Task: estimate the HSE06 result for a silicon–vacancy defect pair (Si_C–V_C) in 4H-silicon carbide (4H polytype, charge +1, spin 1/2, on the quasi-cubic site of C and the quasi-cubic site of C, about C1 symmetry, nucleus: C with 4 Si at 1.86 to 1.90 Å, 3.78 Å from the atom with the most spin).
Answer: ¹³C hyperfine tensor eigenvalue with the smallest absolute value 15.2 MHz, middle principal component of the carbon-13 HFC tensor (ordered by magnitude) 15.3 MHz, principal ¹³C hyperfine coupling constant of largest magnitude 30.6 MHz and core-polarization correction to the ¹³C Fermi-contact hyperfine coupling -5.49 MHz